Simulation summary

Crystal  Case  Method  Remark  Nuclear quadrupole coupling constant C_Q of ²H [MHz]  EFG asymmetry parameter η
amorphous In-Ga-Zn oxide (In:Ga:Zn = 1:1:2)  H atom (neighbours Ga at 1.52 Å (which has 3 O), Zn at 2.08 Å (4 O); nearest O at 2.22 and 2.39 Å) at an O vacancy with one H 3.7 Å away (charge -1; as H on metal; the missing O was bonded to 2 Ga and 1 Zn; the metals nearest to the vacant site are Zn at 1.4 Å, In at 1.9 Å, Zn at 2.3 Å, Ga at 3.0 Å and Zn at 3.3 Å)  HSE06 on r2SCAN geometries  such values missed their lab check, which had only other elements; a learned potential made the glass; metals trap two of the electrons, and in HSE06 such forms are almost never as stable as charge +1  0.088  0.21
a-InGaO (In:Ga = 1:1)  H atom (of a hydroxyl; nearest O at 0.995 and 1.54 Å; its O has In at 2.11 Å (which has 5 O), In at 2.18 Å (5 O), In at 2.27 Å (6 O)) at interstitial H (charge -1; as a hydroxyl; nearest metals Ga at 2.3 Å, Ga at 2.6 Å, In at 2.6 Å, Ga at 2.7 Å and In at 2.7 Å)  HSE06 on r2SCAN geometries  such values missed their lab check, which had only other elements; a learned potential made the glass; metals trap two of the electrons, and in HSE06 such forms are almost never as stable as charge +1; includes a lasting rearrangement of the glass  0.193  0.07
a-InZnO (In:Zn = 5:1)  H atom (neighbours In at 1.89 Å (which has 4 O), In at 1.98 Å (6 O); nearest O at 2.41 and 2.48 Å) at interstitial H (charge -1; as H on metal; nearest metals In at 1.9 Å, In at 2.0 Å, In at 2.9 Å, Zn at 3.1 Å and Zn at 3.4 Å)  HSE06 on r2SCAN geometries  such values missed their lab check, which had only other elements; a learned potential made the glass; usually not the lowest form at this charge  0.033  0.83
a-InGaZnO (In:Ga:Zn = 10:1:1)  H atom (neighbours In at 1.90 Å (which has 5 O), In at 2.00 Å (3 O); nearest O at 2.58 and 2.67 Å) at an O vacancy with one H 2.1 Å away (charge -1; as H on metal; the missing O was bonded to 3 In and 1 Zn; the metals nearest to the vacant site are In at 1.6 Å, In at 1.8 Å, Zn at 2.4 Å, In at 2.8 Å and In at 3.5 Å)  HSE06 on r2SCAN geometries  such values missed their lab check, which had only other elements; a learned potential made the glass; it may ionize in a larger cell; metals trap two of the electrons, and in HSE06 such forms are almost never as stable as charge +1  0.057  0.15
a-InZnO (In:Zn = 1:1)  H atom (neighbours Zn at 1.58 Å (which has 2 O), In at 2.15 Å (5 O), In at 2.42 Å (4 O); nearest O at 2.51 and 2.52 Å) at an O vacancy with one H 2.0 Å away (charge -1; as H on metal; the missing O was bonded to 1 In and 3 Zn; the metals nearest to the vacant site are In at 1.6 Å, Zn at 1.9 Å, Zn at 2.1 Å, Zn at 2.6 Å and Zn at 3.3 Å)  LAK on r2SCAN geometries  such values missed their lab check, which had only other elements; a learned potential made the glass; it may ionize in a larger cell; metals trap two of the electrons, and in HSE06 such forms are almost never as stable as charge +1  0.074  0.11
non-crystalline In2O3  H atom (of a hydroxyl; nearest O at 0.976 and 1.90 Å; its O has In at 2.19 Å (which has 6 O), In at 2.32 Å (6 O), In at 2.43 Å (7 O)) at interstitial H (charge +1; as a hydroxyl; nearest metals In at 2.4 Å, In at 2.7 Å, In at 2.7 Å, In at 2.8 Å and In at 2.8 Å)  LAK on r2SCAN geometries  such values missed their lab check, which had only other elements; a learned potential made the glass  0.259  0.03
a-GaZnO (Ga:Zn = 1:1)  H atom (of a hydroxyl; nearest O at 1.015 and 1.55 Å; its O has Zn at 2.01 Å (which has 3 O), Ga at 2.03 Å (4 O), Zn at 2.07 Å (4 O)) at interstitial H (charge -1; as a hydroxyl; nearest metals Zn at 2.4 Å, Zn at 2.5 Å, Ga at 2.6 Å, Zn at 2.7 Å and Ga at 2.9 Å)  HSE06 on r2SCAN geometries  such values missed their lab check, which had only other elements; a learned potential made the glass; metals trap two of the electrons  0.161  0.03
a-InGaO (In:Ga = 3:1)  H atom (of a hydroxyl; nearest O at 0.982 and 1.82 Å; its O has In at 2.14 Å (which has 6 O), In at 2.24 Å (6 O)) at interstitial H (charge -1; as a hydroxyl; nearest metals In at 2.6 Å, In at 2.6 Å, In at 2.7 Å, In at 2.7 Å and In at 3.1 Å)  r2SCAN  such values missed their lab check, which had only other elements; a learned potential made the glass; metals trap two of the electrons, and in HSE06 such forms are almost never as stable as charge +1; includes a lasting rearrangement of the glass  0.238  0.07